Computed values

1. Hg₂MgSTe₂ (Imm2), +1% uniaxial strain along [100]: DFT (PBEsol) lowest q = 0 optical phonon frequency ν_opt (minus sign if imaginary) 14.69 1/cm
2. W₂GeSi (P6̄m2): DFT (PBEsol) lowest q = 0 optical phonon frequency ν_opt (minus sign if imaginary) 145.1 1/cm
3. PdPtNi₂ (P2/m): SevenNet-0 (machine-learned potential) lowest q = 0 optical phonon frequency ν_opt (minus sign if imaginary) 46.48 1/cm
4. KLaTi₂O₆ (Fm3̄m): r2SCAN meta-GGA lowest q = 0 optical phonon frequency ν_opt (minus sign if imaginary) -143.1 1/cm
5. Fe₂CoCu (Cmmm): EAM (force field) lowest q = 0 optical phonon frequency ν_opt (minus sign if imaginary) 91.29 1/cm
6. GeSe2, sheet, +1.6% biaxial strain in its plane: PET-MAD-S 1.6 (machine-learned potential) lowest q = 0 optical phonon frequency ν_opt (minus sign if imaginary) 82.43 1/cm
7. MgW (Cmmm), -0.75% biaxial strain in the (001) plane: PET-OMAD-S (machine-learned potential) lowest q = 0 optical phonon frequency ν_opt (minus sign if imaginary) 104.5 1/cm
8. SrBaZr2O6 (Pmm2): MACE-MPA-0 (machine-learned potential) lowest q = 0 optical phonon frequency ν_opt (minus sign if imaginary) 54.56 1/cm
9. WC-type NbN (P-6m2), -0.8% biaxial strain in the (0001) plane: MACE-MPA-0 (machine-learned potential) lowest q = 0 optical phonon frequency ν_opt (minus sign if imaginary) 529.6 1/cm
10. Al₂PAs (R3m): GFN1-xTB (tight binding) lowest q = 0 optical phonon frequency ν_opt (minus sign if imaginary) 66.54 1/cm
11. InScN₂ (P3m1): DFT (PBEsol) lowest q = 0 optical phonon frequency ν_opt (minus sign if imaginary) 121.6 1/cm, ⟨ε∞⟩ 6.930
12. ZnAg2Ge (Fm-3m): DFT (PBE) lowest q = 0 optical phonon frequency ν_opt (minus sign if imaginary) 79.11 1/cm